Simulation summary

According to SCAN+rVV10, the (112̄0) surface plane of rhombohedral CsYbS₂ (space group R3̄m) (5.9 Å film) (remark: 4f levels left out) has an electron affinity of 1.89 eV.
At the HSE06 level, Te substituting for I in TlBr2I (space group P63/mmc) (1 in 8) (remark: doubtful: it includes the strain energy of another functional's geometry) shows a substitution energy of 1.21 eV.
According to vdW-DF-cx, the (001) surface plane of monoclinic Au₂Ag₃ (space group C2/m) (13.6 Å film) (remark: doubtful: it includes the strain energy of another functional's geometry) has a surface energy of 1.48 J/m2.
At the r2SCAN+rVV10 level, monoclinic In₄Al₄Se₃S₅ (space group Pm) shows an electron effective mass of 0.30 m_e.
According to HSE06, a substitutional Co impurity at the Sn site in Ruddlesden-Popper Ba₂SnO₄ (1 in 5) has a computed gap between filled and empty levels of 1.854 eV, a net spin moment of the cell of 1 μB and a largest spin moment on one atom of 1.319 μB.
At the r2SCAN level, a neutral Pt vacancy (site 2 of 7) in Pt7PdGe2Si6 (space group Pm) (32-atom cell, from the pure elements) shows a formation energy of 2.33 eV.
At the PBEsol level, a substitutional Li impurity at the Nb site in L12 NbIr₃ (1 in 8) (remark: doubtful) shows a substitution energy of 2.33 eV.
According to PET-MAD-S 1.6 (machine-learned potential), trigonal Ba₇Sr₄Ca (space group P3̄m1) has a shear modulus (Hill average) of 3.72 GPa, a Young's modulus (Hill average) of 9.69 GPa, an elastic constant C11 of 19.26 GPa, an elastic constant C12 of 4.54 GPa, an elastic constant C13 of 0.77 GPa and an elastic constant C33 of 22.50 GPa.
According to SevenNet-0 (machine-learned potential), the neutral Fe vacancy in tetragonal FeRh₂Pt (space group P4/mmm) (32-atom cell, from the pure elements) has a formation energy of 1.63 eV.
At the HSE06 level, the (101) surface plane of tetragonal InBi (space group P4/nmm) (6.9 Å film) (remark: doubtful: it includes the strain energy of another functional's geometry) shows a surface energy of 0.26 J/m2.
At the MACE-MPA-0 (machine-learned potential) level, Fe3Co3NiPt (space group C2/m) shows a volume of 12.1 Å³/atom.
According to r2SCAN, monoclinic GaSc₂Al₂N₅ (space group C2/m) has an electron effective mass of 0.45 m_e.
According to BEEF-vdW, the (100) surface plane of tetragonal UCu₂Ge₂ (space group I4/mmm) (4.0 Å film) has a magnetic moment of 0.54 μB/atom.
According to DD-RSH-CAM, Au substituting for Cd in Cs4CdZnPb2 (space group C2/m) (1 in 4) (remark: doubtful) has a computed widest gap near the Fermi level of 0.345 eV and a computed gap between filled and empty levels of 0.345 eV.
According to r2SCAN+rVV10, monoclinic ZrTeS₄ (space group P2/m) has a formation energy of -0.93 eV/atom.
At the r2SCAN level, the (001) surface plane of tetragonal Ta₂Pt (space group I4/mmm) (12.7 Å film) shows a density of states within about 0.2 eV of the Fermi level of 1.046 states/eV per atom.
At the HSE06 level, a substitutional Br impurity at the O site (next to 2 Cu) in orthorhombic Ba₂CuO₃ (space group Immm) (1 in 15) (remark: doubtful: the cells may differ in a second way, such as a distortion that only some of them made, so their differences needn't come from the stated change) shows a substitution energy of 1.08 eV.
At the r2SCAN level, a substitutional Bi impurity at the Sb site (9-fold site) in monoclinic Pd₂Sb (space group Cc) (1 in 12) shows a substitution energy of 0.76 eV.
At the r2SCAN+D3(BJ) level, a freestanding sheet of monoclinic Sc₂Bi₂Sb₂Te₉ (space group Cm) (2 layers) shows a computed band gap of 0.93 eV.
According to r2SCAN, the neutral Cu vacancy in hexagonal La₂Cu₃Al (space group P6₃/mmc) (36-atom cell, from the pure elements) has a formation energy of 0.99 eV.
At the r2SCAN level, a neutral Zr interstitial in Zr5Sn3N (space group P63/mcm) (36-atom cell, from the pure elements) shows a formation energy of 5.21 eV.
According to rVV10, monoclinic MoReS₂Te₂ (space group Cm) has a density of states within about 0.4 eV of the Fermi level of 0.303 states/eV per atom.
According to HSE06, a substitutional As impurity at the C site in tetragonal CsAgC₂ (space group P4₂/mmc) (1 in 16) (remark: doubtful: it includes the strain energy of another functional's geometry) has a substitution energy of 1.79 eV.
At the r2SCAN+rVV10 level, the (112̄0) surface plane of rhombohedral CaYTeSe (space group R3m) (6.3 Å film) shows a density of states within about 0.2 eV of the Fermi level of 0.487 states/eV per atom.
At the PBEsol level, the (112̄0) surface plane of hexagonal YTlSeTe (space group P6̄m2) (4.2 Å film) shows an ionization potential of 5.33 eV.
According to r2SCAN+SOC, tetragonal Hf₅NbRh₄ (space group P4/mmm) has a density of states within about 0.2 eV of the Fermi level of 0.724 states/eV per atom.
At the MACE-MPA-0 (machine-learned potential) level, Br substituting for S (4-fold site) in V4AlS8 (space group F-43m) (1 in 16) shows a substitution energy of 0.12 eV.
According to PBEsol, a neutral native F interstitial in rhombohedral ZnNbF₆ (space group R3̄) (32-atom cell) (remark: doubtful: the average over energy may be far from the value at the Fermi level itself, and can even change the other way) has a density of states within about 0.4 eV of the Fermi level of 0.866 states/eV per atom.
According to PBEsol, a substitutional Pb impurity at the vanadium site in shcherbinaite (V₂O₅) (1 in 8) has a computed gap between filled and empty levels of 0.150 eV.
According to r2SCAN, Hg substituting for Na in NaAg3HfS4 (space group P-43m) (1 in 4) has a computed widest gap near the Fermi level of 1.334 eV and a computed gap between filled and empty levels of 0.412 eV.
According to HSE06, MnSeTe (space group P3m1) has a computed band gap of 0.00 eV.
According to PBEsol, a substitutional Cu impurity at the Zn site (next to 3 Hf, 8 Ni and 3 Zn) in trigonal HfNi₃Zn₂ (space group P3̄m1) (1 in 12) has a substitution energy of 0.40 eV.